First-principles data

Calculations on interstitial W in diamond cubic Si [Fd-3m] (in the lowest form on its migration path) with HSE (remark: the same calculation in r2SCAN missed its lab check) yield an isotropic principal value of the elastic dipole (positive if it expands the crystal) (charge 0) of 1.5 eV.
Calculations on the gas-phase reaction CH3CH2SH + Si(NH2)4 → NH3 + Si(NH2)3(SCH2CH3) (second reactant: a molecular model of an amino group; surface modeled: silicon nitride) with PBE0-D3(BJ)//ωB97X-D3(BJ) (remark: not checked against measurements; part of the path wasn't followed, so the barrier may be higher) yield an activation enthalpy at 298 K (from separated reactants, singlet path) of 66.1 kJ/mol.